Computed values

| Crystal | Symmetry | System | Method | Remark | Result |
|---|---|---|---|---|---|
| In4Se3S2 | C2/m | - | r²SCAN | - | volume 24.8 Å³ per atom |
| CdZn2S2Se | C222 | biaxially strained by +0.5% in the (001) plane | HISS | - | lowest optical phonon at the zone centre (negative if imaginary) 37.58 cm⁻¹ |
| L21 ZrPd2Al | - | - | HSE12 | - | density of states within about 0.2 eV of the Fermi level 0.501 states/eV per atom; mean Fermi velocity 5.232 10⁵ m/s |
| Sr2CuAl | R3m | - | GGA-PBEsol | - | phonon-limited resistivity at 300 K 49.0 μΩ cm |
| BaSrCaB2O6 | Cm | - | r2SCAN+D4 | doubtful | hole mass (harmonic mean over directions) 1.784 m_e |
| LaAgCdAs2 | P3m1 | - | SCAN | - | calculated band gap 0.73 eV |
| TaNbAl6 | P4/mmm | on the lattice of TaNbW6 | r²SCAN | - | lowest optical phonon at the zone centre (negative if imaginary) -151.4 cm⁻¹ |
| ZnCdAl2I8 | P1 | - | r2SCAN+D3(BJ) | - | lowest optical phonon at the zone centre (negative if imaginary) 26.59 cm⁻¹ |
| NiCu3 | Pm-3m | in the unit cell of NiPt3 | HSE | - | largest spin moment on one atom 1.232 μB |
| Sr2LaTaSe6 | R-3 | - | GGA-PBEsol | - | bulk modulus 52 GPa |
| YSbO4 | P21/c | - | HSE | - | calculated smallest direct gap 4.054 eV |
| LiZnSH | R-3m | - | r²SCAN | - | density 3.005 g/cm³; mean distance to the nearest neighbour 2.007 Å; lattice constant a 3.677 Å; lattice constant c 29.84 Å; mean distance from the Li site to its 6 nearest neighbours 2.466 Å |
| Ga2Al2As3Sb | Cmm2 | - | MN15 | - | calculated band gap 2.34 eV |
| TaCu | P4/mmm | - | r²SCAN | - | resistivity times mean free path, ρλ (in the basal plane) 5.085 10⁻¹⁶ Ω m²; resistivity times mean free path, ρλ (along c) 15.48 10⁻¹⁶ Ω m² |
| Sn7C | Cm | - | GGA-PBEsol | - | formation energy 0.42 eV per atom |
| In2Al5As4Bi3 | R3m | -0.8% uniaxial strain along [1-100] | HSE | - | volume 28.1 Å³ per atom |